Task: estimate the r2SCAN meta-GGA result for NbAlN<sub>2</sub> in P3m1.
Answer: formation enthalpy -1.0 eV per atom

Q: What does TM give for Ga<sub>2</sub>BNAs<sub>2</sub> in Cm?
A: The computed bandgap energy is 0.0 eV.

Task: estimate the DFT (PBEsol) result for Ti<sub>2</sub>MoCr in Fm-3m (remark: not the ground state).
Answer: Debye characteristic temperature from elastic data 340.1 K

Q: What does HSE06 hybrid DFT give for AuCrS2 in R-3m (-2% biaxial strain in the (10-10) plane)?
A: The relative change in the (10-10) interplanar spacing is 1.957 %.

Q: What does optB88-vdW give for Hf<sub>3</sub>Zn<sub>2</sub>In in P4/mmm (-0.5% axial strain in the [001] direction)?
A: The DOS near E<sub>F</sub> (about ±0.2 eV) is 0.791 states/eV per atom.

Q: What does SevenNet-l3i5 (machine-learned potential) give for GaAl<sub>5</sub>NAs<sub>5</sub> in P3m1?
A: The minimum optical phonon frequency ω<sub>min</sub> at the Γ point (imaginary modes negative) is -235.6 cm-1.

Task: estimate the MACE-MPA-0 (machine-learned potential) result for Nb6CN2 in P-31m.
Answer: bulk modulus B 254 GPa

Task: estimate the r2SCAN meta-GGA result for Sc<sub>3</sub>Cu<sub>2</sub>Zn<sub>3</sub> in P-62m.
Answer: DOS near E<sub>F</sub> (about ±0.2 eV) 0.770 states/eV per atom

Q: What does r2SCAN meta-GGA give for Mg<sub>3</sub>ZnSe<sub>4</sub> in I-42m?
A: The computed lowest direct bandgap is 2.920 eV.

Task: estimate the HSE06 hybrid DFT result for Sc<sub>3</sub>PtGa<sub>2</sub>Al<sub>3</sub> in P-62m.
Answer: DOS near E<sub>F</sub> (about ±0.2 eV) 0.185 states/eV per atom

Q: What does BEEF-vdW give for TaMn4Ru in F-43m?
A: The bulk modulus B is 269 GPa.

Q: What does AM05 give for bismuth oxysulfide in P-3m1 (under biaxial strain of -2% in the (0001) plane)?
A: The computed bandgap energy is 1.6 eV.

Task: estimate the HSE06 hybrid DFT result for Pb2Sn2Se2STe in Cm (+1% biaxial strain in the (001) plane) (remark: doubtful: the cells may differ in a second way, such as a distortion that only some of them made, so their differences needn't come from the stated change).
Answer: ⟨d<sub>NN</sub>⟩ 2.909 angstrom

Q: What does DFT (PBEsol) give for CaPtAgGe<sub>2</sub> in I-4m2?
A: The DOS near E<sub>F</sub> (about ±0.2 eV) is 0.464 states/eV per atom, the G<sub>VRH</sub> is 28.27 GPa, the E<sub>Hill</sub> is 77.10 GPa, the elastic constant C<sub>11</sub> is 141.2 GPa, the elastic constant C<sub>12</sub> is 50.43 GPa and the elastic constant C<sub>13</sub> is 81.24 GPa.

Q: What does evGW0@r2SCAN give for CsYHgBr<sub>6</sub> in P312 (P = 1 GPa)?
A: The computed lowest direct bandgap is 4.365 eV.

Task: estimate the DFT-LDA result for Sn<sub>3</sub>Zn<sub>3</sub>Te<sub>5</sub>Se in Cm.
Answer: mean atomic volume 30 A^3/atom